{"formula": "Y2TaNbO8", "sg": "C2", "case": "neutral Nb-on-Y antisite (site 1 of 2), 24-atom cell", "xc": "r2SCAN", "remark": "doubtful", "highest spin moment of any atom [μ_B]": 1.047}
{"formula": "Sb2Se3", "sg": "Pnma, #62", "case": "2D form, 1-layer-thick film", "xc": "MACE-MPA-0+D3(BJ) (machine-learned potential)", "cleavage energy Ecl [J m⁻²]": 0.52}
{"formula": "Remeika phase Co4La3Sn13", "case": "zinc dopant on a tin site (12-fold site), substituted fraction x = 1/26", "xc": "PBE", "remark": "doubtful: it includes the strain energy of another functional's geometry", "ΔE_sub [eV]": 0.09}
{"formula": "MoS4W", "sg": "P-6m2, #187", "case": "neutral tungsten-on-sulfur antisite (next to 3 Mo), 24-atom cell, μi = μi(pure element)", "xc": "MACE-MPA-0 (machine-learned potential)", "remark": "doubtful: it includes the strain energy of another functional's geometry", "formation energy [eV]": 5.30}
{"formula": "HfSTe", "case": "neutral S vacancy in a sheet, 36-atom cell", "xc": "PBE", "remark": "doubtful", "workfunction [eV]": 4.65}
{"formula": "CdO4Zn3", "sg": "Pm, #6", "case": "tin dopant on a zinc site (site 2 of 3), (001) biaxial strain ε∥ = -1.5% (ordered-cell indexing), 1 of 12 sublattice sites", "xc": "PBE", "lattice constant a [angstrom]": 5.370, "unit cell dimension b [angstrom]": 3.305, "c-axis lattice parameter [angstrom]": 6.019, "mean dopant–neighbour distance over the 4 closest atoms [angstrom]": 2.107, "ΔV_atom/V_atom [%]": 1.095}
{"formula": "Zr2CN", "sg": "R-3m", "case": "Ta substituting for Zr, 1 in 14", "xc": "PBE", "average DOS within approximately ±0.4 eV of the Fermi level [states/eV per atom]": 0.253}
{"formula": "NaO2Sb", "sg": "C2/c, #15", "case": "(001) facet, 10.9 Å thin film", "xc": "MACE-MPA-0 (machine-learned potential)", "surface energy σ [J m⁻²]": 0.39}
{"formula": "6H-SZn", "xc": "HSEsol", "computed largest eigenvalue gap in the neighborhood of the Fermi level [eV]": 3.562, "computed energy of the lowest unoccupied state relative to the highest occupied state [eV]": 3.562, "experimental value": "band gap 3.84 eV (6H)"}
{"formula": "zinc blende BN", "case": "(110) facet, 12.7 Å thin film", "xc": "vdW-DF-cx", "remark": "doubtful: it includes the strain energy of another functional's geometry", "surface energy σ [J m⁻²]": 3.40}
{"formula": "Mo", "case": "slab model of the (001) surface, thickness ≈ 8 Å", "xc": "LDA", "average DOS within approximately ±0.2 eV of the Fermi level [states/eV per atom]": 1.410}
{"formula": "stishovite (O2Si)", "sg": "P4_2/mnm, #136", "case": "(110) facet, 8.9 Å thin film", "xc": "PBE+D3", "electron affinity (EA) [eV]": 4.01, "experimental value": "O2Si (amorphous): electron affinity 0.9 eV (298 K)"}
{"formula": "Nb2O12PbSr4Ti", "sg": "P4/mmm, #123", "xc": "MACE-MPA-0 (machine-learned potential)", "remark": "doubtful: the cell and its end members may not have kept one structure", "mixing enthalpy with respect to P4/mmm Sr2NbTiO6 and P4/mmm Sr2NbPbO6 [meV per atom]": 6.028}
{"formula": "MnHgSSe", "sg": "P3m1", "case": "(11-20) surface, 8.3 Å film", "xc": "PBE", "highest spin moment of any atom [μ_B]": 4.720}
{"formula": "O3Rh2", "sg": "R-3c, #167", "case": "platinum dopant on a rhodium site, substituted fraction x = 1/16", "xc": "PBEsol", "lattice constant a [angstrom]": 5.137, "c-axis lattice parameter [angstrom]": 13.85, "mean dopant–neighbour distance over the 6 closest atoms [angstrom]": 2.070, "ΔV_atom/V_atom [%]": 0.809}
{"formula": "Si2CO6", "sg": "C2", "xc": "PBE", "computed largest eigenvalue gap in the neighborhood of the Fermi level [eV]": 6.331, "computed energy of the lowest unoccupied state relative to the highest occupied state [eV]": 6.331}
{"formula": "OsRuAl4", "sg": "C2/m", "case": "(100) surface, 4.2 Å film", "xc": "WC", "remark": "doubtful: it includes the strain energy of another functional's geometry", "surface energy σ [J m⁻²]": 1.91}
{"formula": "As3In4P", "sg": "P-43m, #215", "case": "silicon dopant on a phosphorus site, substituted fraction x = 1/4", "xc": "PBE", "remark": "doubtful", "ΔE_sub [eV]": 1.39}
{"formula": "2H-MoS2", "sg": "P63/mmc", "case": "Bi substituting for S, 1 in 16", "xc": "revPBE", "net spin magnetic moment per cell [μ_B]": 0.990, "highest spin moment of any atom [μ_B]": 0.122}
{"formula": "Ge3Si2Sn", "sg": "Imm2, #44", "case": "(010) facet, 12.0 Å thick hydrogen-passivated film", "xc": "LDA", "VBM depth below vacuum [eV]": 4.27}
{"formula": "θ-Al2O3", "case": "(100) facet, 11.5 Å thin film", "xc": "HSEsol", "electron affinity (EA) [eV]": 2.13, "experimental value": "Al2O3 (phase not stated): electron affinity 1.35 eV"}
{"formula": "ScP", "case": "(001) film, about 11 Å thick, with Ti for the outermost Sc", "xc": "PBE", "average DOS within approximately ±0.2 eV of the Fermi level [states/eV per atom]": 0.467}
{"formula": "Al2CoNiRh2Ti2", "sg": "Cmmm, #65", "xc": "LDA", "remark": "doubtful: it includes the strain energy of another functional's geometry", "mixing enthalpy with respect to P4/mmm Rh2CoNiAl4 and P4/mmm Rh2CoNiTi4 [meV per atom]": -33.26}
{"formula": "GeS2Sn", "sg": "Cm, #8", "case": "(010) facet, 3.9 Å thin film", "xc": "PBEsol", "surface energy σ [J m⁻²]": 0.20}
{"formula": "GeBi2Te4", "case": "neutral Bi-on-Te antisite (next to 3 Ge) in a sheet, under +1% of biaxial strain in its plane, 28-atom cell", "xc": "vdW-DF-C09", "remark": "doubtful", "workfunction [eV]": 4.84}
{"formula": "ferroelectric NNaO2", "case": "(100) facet, 8.9 Å thin film", "xc": "PBEsol", "mean NN distance [angstrom]": 1.546, "z_max − z_min of the slab's atomic positions [angstrom]": 7.198, "minimum interatomic distance [angstrom]": 1.258}
{"formula": "alpha-PbO2-type SnO2", "sg": "Pbcn", "case": "(100) surface, 9.5 Å film", "xc": "r2SCAN", "mean NN distance [angstrom]": 2.013, "z_max − z_min of the slab's atomic positions [angstrom]": 9.258, "minimum interatomic distance [angstrom]": 1.962}
{"formula": "Zn4S3O", "sg": "P-43m", "xc": "PET-OMAD-S+D3(BJ) (machine-learned potential)", "bulk modulus B0 [GPa]": 94}
{"formula": "tetragonal O2Zr", "xc": "PBE", "remark": "doubtful: it includes the strain energy of another functional's geometry", "formation enthalpy [eV per atom]": -3.39, "experimental value": "O2Zr (phase not stated): formation enthalpy -258.2 kcal/mol (298 K)"}
{"formula": "zinc blende TeZn", "case": "(110) facet, 12.9 Å thin film", "xc": "HSE06", "computed smallest valence-to-conduction band gap at the same k-point [eV]": 2.629, "experimental value": "bulk TeZn (sphalerite, F-43m): band gap 2.25 eV (at Γ)"}
{"formula": "ferrite (Fe)", "case": "(001) facet, 5.7 Å thin film", "xc": "RPBE", "workfunction [eV]": 3.25, "experimental value": "work function 4.4 eV ((001) face, approximate value)"}
{"formula": "AlBN2", "sg": "Cm, #8", "case": "(010) facet, 6.7 Å thin film", "xc": "PBE", "remark": "doubtful: it includes the strain energy of another functional's geometry", "surface energy σ [J m⁻²]": 1.97}